According to PBEsol, CaZnGeS$_{4}$ (space group I$\bar{4}$) (remark: without LO-TO splitting) has a highest phonon wavenumber at q = 0 (without LO–TO splitting) of 397 1/cm.